First-principles data

Compound	Symmetry	Method	Result
tetragonal Cu15Ga	P4/mmm, tetragonal	DFT (r2SCAN)	Cu 3d PDOS at EF (states/eV/Cu atom) 0.11; Ga 4s PDOS at EF (states/eV/Ga atom) 0.11; Ga 4p PDOS at EF (states/eV/Ga atom) 0.50
LaAuInGa	F-43m	DFT (r2SCAN)	Ga 4p PDOS at EF (states/eV/Ga atom) 0.34
tetragonal Al2CoIr2LiTi2	P-4m2, tetragonal	DFT (r2SCAN)	Ti 3d PDOS at EF (states/eV/Ti atom) 1.07; Co 3d PDOS at EF (states/eV/Co atom) 0.54; Ir 5d PDOS at EF (states/eV/Ir atom) 0.32; Al 3p PDOS at EF (states/eV/Al atom) 0.46
tetragonal Al8Fe4Np	I4/mmm, tetragonal	DFT (r2SCAN)	Np 6d PDOS at EF (states/eV/Np atom) 0.28; Np 5f PDOS at EF (states/eV/Np atom) 0.90; Fe 3d PDOS at EF (states/eV/Fe atom) 0.70; Al 3p PDOS at EF (states/eV/Al atom) 0.18
tetragonal AgIn2Y2	P4/mbm, tetragonal	DFT (r2SCAN)	Y 4d PDOS at EF (states/eV/Y atom) 1.02; Ag 4d PDOS at EF (states/eV/Ag atom) 0.066; In 5s PDOS at EF (states/eV/In atom) 0.025; In 5p PDOS at EF (states/eV/In atom) 0.36
orthorhombic PdPt3V12	Pmmm, orthorhombic	DFT (r2SCAN)	V 3d PDOS at EF (states/eV/V atom) 1.15; Pd 4d PDOS at EF (states/eV/Pd atom) 0.44; Pt 5d PDOS at EF (states/eV/Pt atom) 0.38
Ba2SrB18	P4/mmm	DFT (r2SCAN)	Ba 5d PDOS at EF (states/eV/Ba atom) 0.018; Sr 4d PDOS at EF (states/eV/Sr atom) 0.013; B 2p PDOS at EF (states/eV/B atom) 0.008
tetragonal Ag2SbY5	I4/mcm, tetragonal	DFT (r2SCAN)	Y 4d PDOS at EF (states/eV/Y atom) 1.05; Ag 4d PDOS at EF (states/eV/Ag atom) 0.062; Sb 5s PDOS at EF (states/eV/Sb atom) 0.016; Sb 5p PDOS at EF (states/eV/Sb atom) 0.10
tetragonal Al2BiSr5	I4/mcm, tetragonal	DFT (r2SCAN)	Sr 4d PDOS at EF (states/eV/Sr atom) 0.35; Al 3p PDOS at EF (states/eV/Al atom) 0.54; Bi 6s PDOS at EF (states/eV/Bi atom) 0.003; Bi 6p PDOS at EF (states/eV/Bi atom) 0.070
tetragonal Al4FeRu5	P4/mmm, tetragonal	DFT (r2SCAN)	Fe 3d PDOS at EF (states/eV/Fe atom) 0.40; Ru 4d PDOS at EF (states/eV/Ru atom) 1.26; Al 3p PDOS at EF (states/eV/Al atom) 0.15
orthorhombic Ir3Rh3Ti2	Pmmm, orthorhombic	DFT (r2SCAN)	Ti 3d PDOS at EF (states/eV/Ti atom) 0.52; Rh 4d PDOS at EF (states/eV/Rh atom) 0.57; Ir 5d PDOS at EF (states/eV/Ir atom) 0.66
tetragonal Ni4P3Y2Zn	P-4m2, tetragonal	DFT (r2SCAN)	Y 4d PDOS at EF (states/eV/Y atom) 0.46; Ni 3d PDOS at EF (states/eV/Ni atom) 0.49; Zn 3d PDOS at EF (states/eV/Zn atom) 0.014; P 3p PDOS at EF (states/eV/P atom) 0.26